AM05 gives Ag substituting for Pd in L12 PdCu3 (Pm-3m) (1 in 8) (remark: doubtful: it includes the strain energy of another functional's geometry) a substitution energy E_sub of 0.58 eV.

PBEsol gives a Co_Ir center in tetragonal calcium iridium silicide (Ca3Ir4Si4) (I-42m) (1/12 substitution) a substitution energy E_sub of 0.68 eV.

HSE06 gives a Be_Cd center in tetragonal CdSiP2 (I-42d) (1/8 substitution) (remark: doubtful: it includes the strain energy of another functional's geometry) a substitution energy E_sub of 0.11 eV.

r2SCAN+SOC gives a W_Nb center in rhombohedral titanium niobium nitride (Ti3NbN) (R-3m) (1/7 substitution) a substitution energy E_sub of 0.24 eV.

r2SCAN gives a Zr_U center in cubic intermetallic UIr2 (Fd-3m) (1/8 substitution) (remark: doubtful: it includes the strain energy of another functional's geometry) a substitution energy E_sub of -0.08 eV.

r2SCAN gives an Y_Ca center in hexagonal intermetallic CaPd2Ga3 (P6/mmm) (1/6 substitution) a substitution energy E_sub of -0.65 eV.

HSE06 gives a Hg_Ga center (13-fold site) in tetragonal intermetallic VCo2Ga3 (P4/mmm) (1/12 substitution) a substitution energy E_sub of 1.63 eV.

r2SCAN+SOC predicts that a Zr_Ti center (3-fold site) in Ti3ZnC2 MAX phase (1/24 substitution) (remark: doubtful: it includes the strain energy of another functional's geometry) has a substitution energy E_sub of 0.28 eV.

PBEsol gives an Ag_Nb center in trigonal niobium sulfide (NbS) (P3m1) (1/18 substitution) a substitution energy E_sub of 2.24 eV.

PET-OMat-S (machine-learned potential) gives a Pb_In center in cubic intermetallic NbMn4In (F-43m) (1/4 substitution) a substitution energy E_sub of 1.19 eV.

r2SCAN+D3(BJ)-ATM gives a Rb_Cs center in tetragonal Cs2ZrBr5I (I4mm) (1/8 substitution) a substitution energy E_sub of 0.27 eV.

MACE-MPA-0 (machine-learned potential) gives a B_C center in rhombohedral scandium carbide (Sc5C) (R-3m) (1/4 substitution) a substitution energy E_sub of 1.47 eV.

LDA gives a B_Al center (site 2 of 4) in trigonal indium gallium aluminum phosphide (In3GaAl4P8) (P3m1) (1/12 substitution) (remark: doubtful: it includes the strain energy of another functional's geometry) a substitution energy E_sub of 2.04 eV.

HSE06 gives an Au_Pd center in tetragonal intermetallic Hf2PdAg3 (P4mm) (1/4 substitution) (remark: doubtful: it includes the strain energy of another functional's geometry) a substitution energy E_sub of 0.68 eV.

HSE06 predicts that a Pb_Sb center in A15 V3Sb (Pm-3n) (1/8 substitution) has a substitution energy E_sub of 1.87 eV.

PET-OMat-S (machine-learned potential) predicts that Cl substituting for Se in PtPdTe2Se2 (P21/c) (1 in 8) (remark: doubtful: it includes the strain energy of another functional's geometry) has a substitution energy E_sub of -0.49 eV.

r2SCAN predicts that a Ti_Zr center in cubic intermetallic ZrNbV4 (F-43m) (1/4 substitution) has a substitution energy E_sub of -0.10 eV.

OFR2 gives a Pt_Ir center in tetragonal calcium iridium indium nitride (Ca2IrInN) (P4/mmm) (1/6 substitution) (remark: doubtful: it includes the strain energy of another functional's geometry) a substitution energy E_sub of 0.06 eV.

LDA gives P substituting for N in CaCo2Si2N (I4/mmm) (1 in 5) (remark: doubtful: it includes the strain energy of another functional's geometry) a substitution energy E_sub of 2.97 eV.

HSE06 gives a Zn_Hg center in monoclinic mercury molybdenum oxide (Hg2Mo2O7) (P2/c) (1/8 substitution) a substitution energy E_sub of -0.80 eV.

PBEsol gives Br substituting for Cl in Ag2ClF2 (Fddd) (1 in 6) a substitution energy E_sub of 0.11 eV.

PBEsol gives a Hf_Sr center in trigonal intermetallic Ba3Sr2In4 (P-3m1) (1/8 substitution) a substitution energy E_sub of 1.75 eV.

PET-OMat-S (machine-learned potential) predicts that a Zr_Cu center in chalcopyrite CuGaSe2 (I-42d) (1/8 substitution) has a substitution energy E_sub of 0.75 eV.

PET-MAD-S 1.6 (machine-learned potential) predicts that a P_Se center (site 2 of 2) in rhombohedral scandium indium selenide (ScInSe2) (R3m) (1/14 substitution) has a substitution energy E_sub of 1.35 eV.